{"compound": "regular C-C bond with added 2 H near the interface of SiO2 on the polar faces of 4H-SiC (model 4)", "system": "in the 4H-SiC, 1.1 Å away from interface 1 with SiO2, Si face (0001)", "method": "hybrid DFT (HSE06)", "remark": "one site in one model; the defect moves or rebonds away from this site; not checked against measurements", "passivation reaction energy (negative if exothermic) exchanging atoms with H2 molecules (Fermi level at mid-gap of 4H-SiC) [eV]": -0.10}
{"compound": "an O vacancy with added H near the interface of amorphous Al2O3 on amorphous In3GaZn2O8", "system": "0.4 Å into the amorphous Al2O3 from interface 2", "method": "hybrid DFT (HSE06)", "remark": "one site in one model; a nearby site is lower; a lower state of another sort isn't counted; includes a wider rearrangement of the stack; a lower structure may be missing; the passivant doesn't stay bonded at the defect; its depth differs with its charge; not checked against measurements", "passivation reaction energy (negative if exothermic) exchanging atoms with H2 molecules (Fermi level at mid-gap of amorphous In3GaZn2O8) [eV]": -1.11}
{"compound": "an O vacancy with added H near the interface of amorphous HfO2 on amorphous InGaZn4O7", "system": "0.1 Å into the amorphous InGaZn4O7 from interface 2", "method": "HISS", "remark": "one site in one model; a lower structure may be missing; the passivant doesn't stay bonded at the defect; includes a wider rearrangement of the stack; its depth differs with its charge; not checked against measurements", "passivation reaction energy (negative if exothermic) exchanging atoms with H2 molecules (Fermi level at mid-gap of amorphous InGaZn4O7) [eV]": -2.22}
{"compound": "In-site Ga with added H close to the a-HfO2/a-In2O3 interface", "system": "z = 3.1 Å into amorphous In2O3, with z = 0 at interface 1", "method": "DFT (r2SCAN)", "remark": "one site in one model; not checked against measurements", "passivation reaction energy (negative if exothermic) exchanging atoms with H2 molecules (Fermi level at mid-gap of amorphous In2O3) [eV]": -2.02}
{"compound": "oxygen-vacancy–hydrogen complex near the interface of an amorphous Al2O3 film on amorphous InGa3Zn2O8", "system": "z = 1.2 Å into amorphous Al2O3, with z = 0 at interface 1", "method": "DFT (r2SCAN)", "remark": "one site in one model; a nearby site is lower; a lower state of another sort isn't counted; includes a wider rearrangement of the stack; a lower structure may be missing; the passivant doesn't stay bonded at the defect; its depth differs with its charge; not checked against measurements", "passivation reaction energy (negative if exothermic) exchanging atoms with H2 molecules (Fermi level at mid-gap of amorphous InGa3Zn2O8) [eV]": -1.40}
{"compound": "an O vacancy with added 2 H near the interface of amorphous Al2O3 on amorphous InGaZnO4", "system": "1.5 Å into the amorphous InGaZnO4 from interface 1", "method": "HISS", "remark": "one site in one model; a nearby site is lower; a lower state of another sort isn't counted; a lower structure may be missing; the passivant doesn't stay bonded at the defect; includes a wider rearrangement of the stack; not checked against measurements", "passivation reaction energy (negative if exothermic) exchanging atoms with H2 molecules (Fermi level at mid-gap of amorphous InGaZnO4) [eV]": -4.05}
{"compound": "W on Ga's site with added H near the interface of amorphous SiO2 on amorphous InGaZnO4 (model 2)", "system": "z = 6.8 Å into amorphous InGaZnO4, with z = 0 at interface 1", "method": "hybrid DFT (HSE06)", "remark": "one site in one model; includes a wider rearrangement of the stack; an unsure charge correction; not checked against measurements", "passivation reaction energy (negative if exothermic) exchanging atoms with H2 molecules (Fermi level at mid-gap of amorphous InGaZnO4) [eV]": -2.40}
{"compound": "hydrogen-decorated oxygen vacancy close to the a-Al2O3/bixbyite-In2O3(001) interface", "system": "z = 5.2 Å into amorphous Al2O3, with z = 0 at interface 1", "method": "HISS", "remark": "one site in one model; a nearby site is lower; a lower state of another sort isn't counted; a lower structure may be missing; the passivant doesn't stay bonded at the defect; includes a wider rearrangement of the stack; not checked against measurements", "passivation reaction energy (negative if exothermic) exchanging atoms with H2 molecules (Fermi level at mid-gap of bixbyite In2O3) [eV]": -5.04}